Simulation summary

CrTi2ZrN4 [I4/mmm], neutral missing zirconium atom, 32 atoms per supercell by MGGAC (remark: doubtful) -> M_tot per cell 9.584 μ_B
Ta3NbB4 [Pm-3m] by PET-OMat-S (machine-learned potential) -> Voigt–Reuss–Hill shear modulus 148.1 GPa, E_Hill 368.9 GPa, Γ-point frequency of the computational cell's topmost phonon branch 602.8 cm⁻¹, formation energy referenced to the Fm-3m phases of TaB and NbB -0.247 meV atom⁻¹, Voigt-Reuss-Hill Poisson ratio ν_VRH 0.245, longitudinal acoustic velocity (polycrystalline average) 6.165 km/s
ScIn2Al3N6 [Cm], germanium on the aluminum site (site 2 of 3), on 1 of 9 sublattice sites by DFT (PBEsol) -> energy of substitution 3.25 eV
tetragonal spinel CuCr2O4, silver on the copper site, on 1 of 4 sublattice sites by optPBE-vdW (remark: doubtful: it includes the strain energy of another functional's geometry) -> energy of substitution 1.11 eV
Fr2NaInBr6 [Fm-3m], neutral missing francium atom, 30-atom supercell, referenced to the pure elements by PET-MAD-S 1.6 (machine-learned potential) -> E_form 3.98 eV
MgZn4O5 [I4/mmm] by DFT (PBEsol) (remark: doubtful: it relaxed to a cell whose proportions differ from the given one's by over 8%) -> direction-averaged hole mass mh (harmonic mean) 1.034 m_0
SnSe2 [C2/m] by r²SCAN+D3(BJ) -> a 6.625 Å, lattice parameter b 3.829 Å, lattice parameter c 18.77 Å, mass per unit volume 5.829 g/cc, average nearest-neighbor distance ⟨dNN⟩ 2.712 Å, mean Se–neighbor distance (3 nearest neighbors) 2.713 Å; vs lab value: SnSe2 (trigonal, P-3m1): density 6.01 g/cm³
MnHgC4N4S4 [P1], neutral carbon-on-nitrogen antisite, 28-atom supercell, referenced to the pure elements by hybrid DFT (HSE06) (remark: doubtful: it includes the strain energy of another functional's geometry) -> E_form 3.93 eV
CaAg5In [I-4m2], neutral missing indium atom, 28-atom supercell, referenced to the pure elements by DFT (LDA) (remark: doubtful: it includes the strain energy of another functional's geometry) -> E_form 2.38 eV
Ga3AlN2As2 [Pm], neutral N vacancy (next to 2 Al and 2 Ga), 32-atom cell by DFT (r2SCAN) -> electronic DOS in a window of about ±0.4 eV centered on the Fermi energy 0.144 states/eV per atom
UPdGa [P-62m], (10-10)-oriented surface, 11.7 Å thick by DFT (LDA) -> electronic DOS in a window of about ±0.2 eV centered on the Fermi energy 2.223 states/eV per atom, spin polarisation of the electronic states near the Fermi level 69.47 %, largest on-site spin moment 2.245 μ_B
BeCu2Br4 [I-42m], (100)-oriented surface, 11.2 Å thick by DFT (r2SCAN) -> γ_surf 0.15 J/m2
SnPb3F12 [P4/mmm] by PET-MAD-S 1.6 (machine-learned potential) -> cell volume per atom 22.4 A^3/atom
Ru2CuAl3 [Pmma], (100)-oriented surface, 10.4 Å thick by DFT (LDA) (remark: doubtful: it includes the strain energy of another functional's geometry) -> γ_surf 2.42 J/m2
Nb8BC3 [C2/m] by DFT (PBEsol) -> electronic DOS in a window of about ±0.4 eV centered on the Fermi energy 0.549 states/eV per atom, formation energy referenced to the Pnnm phases of Nb2C and Nb2B -6.420 meV atom⁻¹
Cs2PoI6 [Fm-3m] by DFT (LDA) -> calculated largest energy gap near the Fermi level 1.301 eV, calculated electronic gap between occupied and empty levels 1.301 eV
ZrS2Br2 [P-1], ultrathin sheet, 1-layer by PET-OMAD-S+D3(BJ) (machine-learned potential) -> cleavage energy 0.40 J/m2
Sn2Ge5 [P-1], Sb substituting for Ge (site 2 of 5), 1 in 20 by DFT (r2SCAN) -> electronic DOS in a window of about ±0.4 eV centered on the Fermi energy 0.161 states/eV per atom
Zn3MoN4 [Pmn21], O substituting for N (site 2 of 3), 1 in 16 by DFT (r2SCAN) -> a 6.519 Å, lattice parameter b 5.641 Å, lattice parameter c 5.301 Å, mean dopant-site bond length (CN = 4) 2.061 Å, relative variation of the volume per atom 0.296 %
Sr4MoAlO8 [Cmmm], neutral molybdenum self-interstitial, 28 atoms per supercell by WC (remark: doubtful: differences from other cells or methods may come from unequal k-meshes, smearings or other settings) -> largest on-site spin moment 2.798 μ_B
Cu2HgSnS4 [Pmn21] by optB88-vdW -> cell volume per atom 22.4 A^3/atom
Rh3NiAl6 [P3m1], (11-20)-oriented surface, 6.2 Å thick by DFT (PBEsol) -> electronic DOS in a window of about ±0.2 eV centered on the Fermi energy 0.545 states/eV per atom
Ba2PdSe [R-3m], neutral palladium-on-selenium antisite, 28 atoms per supercell by hybrid DFT (HSE06) -> calculated largest energy gap near the Fermi level 1.094 eV, calculated electronic gap between occupied and empty levels 1.094 eV
Rb4PtAs2 [R-3m], tin on the arsenic site, on 1 of 8 sublattice sites by DFT (PBEsol) -> electronic DOS in a window of about ±0.4 eV centered on the Fermi energy 0.659 states/eV per atom